Computed values

Calculations on monoclinic Hf2NbSe6 in C2/m (in the unit cell of Hf2VSe6) with r²SCAN+D3(BJ) yield an average DOS within approximately ±0.2 eV of the Fermi level of 0.339 states/eV per atom.

Calculations on MnFe3Co2 in Pm with v2-sregTM yield an average DOS within approximately ±0.2 eV of the Fermi level of 0.851 states/eV per atom, a spin polarisation near the Fermi level of 25.27 % and a highest spin moment of any atom of 2.521 μB.

With r2SCAN, we obtain for orthorhombic Ag2Cu2Al in Imm2 (-3% uniaxial strain parallel to [100]) an average DOS within approximately ±0.2 eV of the Fermi level of 0.256 states/eV per atom and a σ_uniaxial (tensile > 0) of -1.401 GPa.

With rev-vdW-DF2, we obtain for monoclinic TiSnS2Se2 in Cm (-2.4% uniaxial strain parallel to [010]) an average DOS within approximately ±0.2 eV of the Fermi level of 0.194 states/eV per atom.

Calculations on WTi5Al2 in P-4m2 with r²SCAN+D3(BJ) yield an average DOS within approximately ±0.2 eV of the Fermi level of 1.122 states/eV per atom, a spin polarisation near the Fermi level of 18.64 % and a highest spin moment of any atom of 0.424 μB.

Calculations on monoclinic AgCo2Cu2Al5 in C2/m with LDA yield an average DOS within approximately ±0.2 eV of the Fermi level of 0.458 states/eV per atom.

With HSE06, we obtain for tetragonal Sr2HfTiSe6 in P4mm (at 0.5 GPa) an average DOS within approximately ±0.2 eV of the Fermi level of 0.079 states/eV per atom.

Calculations on VFe3 in I4/mmm with mBEEF (remark: doubtful) yield an average DOS within approximately ±0.2 eV of the Fermi level of 0.481 states/eV per atom, a Fermi velocity averaged over the Fermi surface of 4.253 10⁵ m/s, a spin polarisation near the Fermi level of -46.04 % and a highest spin moment of any atom of 2.671 μB.

Calculations on TaZnIn2 in P4/mmm with HSE06 yield an average DOS within approximately ±0.2 eV of the Fermi level of 0.591 states/eV per atom and a Fermi velocity averaged over the Fermi surface of 5.326 10⁵ m/s.

Calculations on tetragonal Sr2Zn3Al5 in P-4m2 (-3% isotropic strain within the (110) plane) with PBEsol+D3(BJ) (remark: doubtful) yield an average DOS within approximately ±0.2 eV of the Fermi level of 0.345 states/eV per atom.

Calculations on monoclinic Zn2LaAuTe4 in P2/m (at 3 GPa) with HSE06 yield an average DOS within approximately ±0.2 eV of the Fermi level of 0.083 states/eV per atom.

With r2SCAN, we obtain for Mo2V2C3 in R3m (at 4 GPa) an average DOS within approximately ±0.2 eV of the Fermi level of 0.567 states/eV per atom.